Simulation summary

According to r²SCAN, PbLaAlTiO6 (space group R3) has an E_f of -3.1 eV/atom.

At the r²SCAN level, KCu8Se8 (space group Cmmm) (wavelength: 633, thickness: 10) shows a CIELAB red–green component of 25, a b* (yellowness/blueness) of -19, a CIELAB chroma of 32, an integrated solar absorptance A_sol of an optically flat surface of 51 %, a T_vis (daylight, 10 nm thick film) of 85 % and a width of the hyperbolic energy window of 0.21 eV.

At the r2SCAN+rVV10 level, NaCaI3 (space group R3c) shows a conduction-band density of states effective mass of 2.07 m0, a minimum directional electron effective mass of 0.74 m0, a heaviest principal electron mass of 1.47 m0, an interband spacing to the next-higher band at the electron band edge of 0.27 eV, a m*_DOS,h of 1.98 m0 and a mh* along the lightest direction of 1.12 m0.

At the optB86b-vdW level, Hf2PI2 (space group R-3m) shows an average volume per atom of 26 A^3/atom.

At the r2SCAN+rVV10 level, RbKCeTeO6 (space group F-43m) shows a density ρ of 5.59 g/cm³, a signed distance to the hull of all other phases (positive above) of -20 meV/atom and a cohesive energy of the solid of 4.86 eV/atom.

According to r2SCAN+rVV10, YOBr2 (space group C2/m) has a magnetic moment per atom of 0.0 μB per atom.

According to HSE06, Li4MgP2 (space group R-3m) has a magnetic moment per atom of 0.0 μB per atom.

According to HSE06, MgMo3S4 (space group P1) has a calculated band-gap energy of 2.0 eV.

At the r²SCAN level, BaAu4Cd2 (space group I4/mmm) shows an average volume per atom of 22 A^3/atom.

At the DD-r2SCANH level, AlSCl (space group P21/c) shows an energy by which the lowest direct gap exceeds the band gap with the DD-r2SCANH functional of 0.12 eV.

At the r²SCAN level, ScGeAsS2 (space group Pmn21) shows a magnetic moment per atom of 0.0 μB per atom.

At the r2SCAN+rVV10, averaged at 300 K level, α-cesium lead iodide (space group Pm-3m) shows an average effective mass of holes of 0.15 m0.

According to a symmetry test for piezoelectricity, potassium germanium iodide (space group Pnma) has an unsigned longitudinal piezoelectric modulus d in the c direction of 0.0 pC/N, a max. k_t² of 0.0 %, a maximum longitudinal piezoelectric strain coefficient of 0.0 pC/N, an e33,max of 0.00 C/m2, a max. clamped-film piezoelectric constant e31,f of 0.00 C/m2 and a piezoelectric voltage coefficient g33 along the direction of its maximum of 0 mV m/N.

According to HSE06, LiSbO2 (space group C2/c) has a calculated minimum vertical gap between the valence and conduction bands of 3.13 eV.

According to PBEsol, harmonic, CaZn2Ge2 (space group I4/mmm) (element: Ca) has a softest optical mode frequency at q = 0 in GGA-PBEsol (negative if unstable) of -58 1/cm, a PBEsol maximum zone-center phonon frequency without the nonanalytic term of 248 1/cm, a minimum phonon wavenumber over wave vectors that double the unit cell (DFT-PBEsol, negative when imaginary) of -23 1/cm, a most negative imaginary-mode wavenumber calculated with the PBEsol functional (0 if none) of -58 1/cm and a PBEsol highest phonon frequency ω_max of 248 1/cm.

At the r2SCAN's bands fitted to HSE06's (with spin-orbit coupling) level, ordered Cd0.5Zn0.5Te (space group P-4m2) (temperature: 300, bands: hse06, carriers: electrons, doping: 19) shows an energy gap Eg of the band structure used, at the HSE06+SOC level of 1.51 eV.

At the r²SCAN level, KAlSn (space group P4/nmm) shows a ρph(300 K) along the most conductive axis of 39.95 uOhm cm, a ratio of the resistivity along the least conductive direction to that along the most conductive of 265.45, a phonon-limited resistivity at 77 K from the Ziman formula (r2SCAN) of 11.92 uOhm cm, a phonon-limited temperature coefficient of resistivity α (r2SCAN, 300 K) of 0.35 % per K, a r2SCAN Drude scattering time τ at room temperature of 10.5 fs and a plasma energy ħω_p (r2SCAN) of 2.78 eV.

According to r²SCAN, RbPd2Sb2 (space group C2/m) has an average volume per atom of 29 A^3/atom.

At the r²SCAN level, LaRe2Si2 (space group I4/mmm) shows a magnetic moment per atom of 0.0 μB per atom.

According to HSE06, ordered Na0.5Li0.5I (space group Pmn21) has a calculated minimum vertical gap between the valence and conduction bands of 4.58 eV.

At the r²SCAN level, CaLuNiH5 (space group I4mm) shows a magnetic moment per atom of 0.0 μB per atom.

According to HSE06+D3, SiAsH (space group Cmc21) has a magnetic moment per atom of 0.0 μB per atom.

At the Boltzmann equation in PET-MAD, on a structure that the potential relaxed and DFT didn't level, Li6O2(O2) (space group C2/m) (temperature: 300) shows an off-diagonal share of the lattice thermal conductivity at room temperature in an MLIP-based BTE calculation of 12 %, a proportion of heat-carrying phonon scattering due to 4-phonon interactions at room temperature (Peierls-Boltzmann equation, machine-learning force field) of 10 % and a phonon mean free path at which the normalized cumulative κL reaches 0.5 (BTE with an MLFF, T = 300 K) of 8.2 nm.

According to r2SCAN+rVV10, RbTa3O6 (space group P-62m) has a calculated band-gap energy of 0.3 eV.